First-principles data

Calculations on Sn$_{Cu}^{0}$ (site 1 of 2) in orthorhombic AgAuCu$_4$Sn$_2$ (No. 38) (relative to the pure elements, supercell of 32 atoms) with r²SCAN yield an E$_f$ of 1.46 eV.
With HSE, we obtain for a neutral Ga interstitial in Ti3GaC (Cmmm) (30-atom cell, from the pure elements) (remark: doubtful: it includes the strain energy of another functional's geometry) an E$_f$ of 1.43 eV.
With BEEF-vdW, we obtain for V$_{Nb}^{0}$ (site 6 of 6) in monoclinic AsNb$_6$P$_7$Ta$_2$ (No. 6) (relative to the pure elements, supercell of 32 atoms) an E$_f$ of 4.32 eV.
Calculations on a neutral S vacancy (next to 3 Cd and 1 Mg) in Mg2Cd2S3Te (R3m) (32-atom cell, from the pure elements) with HSE (remark: doubtful: it includes the strain energy of another functional's geometry) yield an E$_f$ of 3.58 eV.
Calculations on Al$_{Mg}^{0}$ (site 3 of 3) in monoclinic Al$_2$GeMg$_3$O$_8$ (No. 8) (relative to the pure elements, supercell of 28 atoms) with SOGGA yield an E$_f$ of 0.58 eV.
With DFT-LDA, we obtain for In$_{Al}^{0}$ in rhombohedral AlIn$_2$O$_6$Sc (No. 146) (relative to the pure elements, supercell of 40 atoms) (remark: doubtful: it includes the strain energy of another functional's geometry) an E$_f$ of 3.91 eV.
Calculations on a neutral Cu vacancy in PdCuAl2 (P4/mmm) (32-atom cell, from the pure elements) with HSE (remark: doubtful: it includes the strain energy of another functional's geometry) yield an E$_f$ of 0.52 eV.
Calculations on V$_{S}^{0}$ in tetragonal Ba$_2$F$_2$Fe$_2$OS$_2$ (No. 139) (relative to the pure elements, supercell of 36 atoms) with WC (remark: doubtful: it includes the strain energy of another functional's geometry) yield an E$_f$ of 2.97 eV.
With DFT-LDA, we obtain for a neutral Te vacancy (site 1 of 4) in In8Te4Se3S (Pm) (32-atom cell, from the pure elements) (remark: doubtful: it includes the strain energy of another functional's geometry) an E$_f$ of 2.04 eV.
Calculations on V$_{Pb}^{0}$ (site 2 of 2) in monoclinic Cd$_2$Cs$_3$Pb$_2$Rb (No. 6) (relative to the pure elements, supercell of 32 atoms) with r²SCAN (remark: doubtful) yield an E$_f$ of 1.94 eV.
With SevenNet-0 (machine-learned potential), we obtain for a neutral Zr vacancy (site 2 of 2) in Zr6C3O2 (C2/m) (33-atom cell, from the pure elements) an E$_f$ of 3.59 eV.
With r²SCAN, we obtain for a neutral Mo vacancy (site 1 of 2) in Ti3Mo2Al2C3 (R3m) (40-atom cell, from the pure elements) an E$_f$ of 2.99 eV.
With GGA-PBEsol, we obtain for V$_{C}^{0}$ in rhombohedral C$_2$K$_2$MgO$_6$ (No. 166) (relative to the pure elements, supercell of 33 atoms) an E$_f$ of 10.11 eV.
Calculations on a neutral Nb-on-W antisite (site 3 of 3) in NbW3S5Se3 (P3m1) (36-atom cell, from the pure elements) with PET-OMat-S (machine-learned potential) (remark: doubtful: it includes the strain energy of another functional's geometry) yield an E$_f$ of -0.87 eV.
Calculations on V$_{Mo}^{0}$ (site 3 of 5) in orthorhombic Mo$_{11}$W (No. 71) (24-atom cell, Mo-rich growth conditions) with optB88-vdW (remark: doubtful: it includes the strain energy of another functional's geometry) yield an E$_f$ of 2.78 eV.
With GGA-PBEsol, we obtain for In$_{Ca}^{0}$ in hexagonal Ca$_3$CoIn$_3$Sn$_2$ (No. 189) (relative to the pure elements, supercell of 27 atoms) an E$_f$ of 0.99 eV.
With r²SCAN, we obtain for Ni$_{Ru}^{0}$ in rhombohedral Ni$_3$RuSi$_4$ (No. 146) (relative to the pure elements, supercell of 32 atoms) an E$_f$ of 1.01 eV.
Calculations on a neutral vacancy on the phosphorus sublattice (site 3 of 8) in In$_2$GaAlP$_4$ (No. 6) (32-atom supercell, referenced to the pure elements) with r²SCAN+D4 yield an E$_f$ of 4.12 eV.
With PET-OMat-S (machine-learned potential), we obtain for V$_{Co}^{0}$ in cubic Co$_4$NbRh (No. 216) (relative to the pure elements, supercell of 24 atoms) an E$_f$ of 1.32 eV.
With GGA-PBEsol, we obtain for V$_{N}^{0}$ (site 3 of 4) in monoclinic Al$_2$InN$_2$P (No. 8) (relative to the pure elements, supercell of 36 atoms) an E$_f$ of 3.20 eV.
With r²SCAN+SOC, we obtain for V$_{Sc}^{0}$ in orthorhombic Mo$_5$Sc (No. 65) (36-atom cell, Sc-rich growth conditions) an E$_f$ of 3.58 eV.
With MACE-MPA-0 (machine-learned potential), we obtain for V$_{Zr}^{0}$ (8-fold site) in hexagonal PPb$_3$Zr$_5$ (No. 193) (relative to the pure elements, supercell of 36 atoms) an E$_f$ of 1.44 eV.
Calculations on V$_{Ga}^{0}$ (site 2 of 3) in tetragonal Ba$_2$Ga$_4$PdZn$_3$ (No. 115) (relative to the pure elements, supercell of 30 atoms) with GGA-PBEsol yield an E$_f$ of 1.08 eV.
Calculations on a neutral K interstitial in KMnSbI6 (P312) (27-atom cell, from the pure elements) with GGA-PBEsol yield an E$_f$ of -1.05 eV.
With DFT-LDA, we obtain for O$_{i}^{0}$ in tetragonal Au$_4$Ge$_3$MgSr$_2$ (No. 115) (relative to the pure elements, supercell of 30 atoms) (remark: doubtful: it includes the strain energy of another functional's geometry) an E$_f$ of -3.41 eV.
Calculations on V$_{Ru}^{0}$ (next to 8 Al) in tetragonal Al$_2$Ru$_3$Ti (No. 123) (relative to the pure elements, supercell of 24 atoms) with HSE (remark: doubtful: it includes the strain energy of another functional's geometry) yield an E$_f$ of 1.71 eV.
With PET-OMAD-S (machine-learned potential), we obtain for V$_{La}^{0}$ in L12 lanthanum tristannide (No. 221) (32-atom cell, Sn-rich growth conditions) an E$_f$ of 0.21 eV.
Calculations on V$_{Pt}^{0}$ (next to 6 Te) in triclinic Pt$_5$Se$_6$Te$_4$ (No. 2) (relative to the pure elements, supercell of 30 atoms) with HSE (remark: doubtful: it includes the strain energy of another functional's geometry) yield an E$_f$ of 3.01 eV.
With optPBE-vdW, we obtain for Vac$_{V}^{0}$ (12-fold site) in cubic vanadium (No. 223) (relative to the pure elements, supercell of 32 atoms) (remark: doubtful: it includes the strain energy of another functional's geometry) an E$_f$ of 2.28 eV.
Calculations on As$_{Ge}^{0}$ in monoclinic AgAsGeO$_5$ (No. 15) (relative to the pure elements, supercell of 32 atoms) with SevenNet-0 (machine-learned potential) yield an E$_f$ of 2.04 eV.
With HSE, we obtain for V$_{P}^{0}$ (site 7 of 7) in monoclinic AsGa$_8$P$_7$ (No. 8) (relative to the pure elements, supercell of 32 atoms) (remark: doubtful: it includes the strain energy of another functional's geometry) an E$_f$ of 3.82 eV.
Calculations on a neutral O interstitial in VAu (P4/nmm) (32-atom cell, from the pure elements) with r²SCAN yield an E$_f$ of 1.57 eV.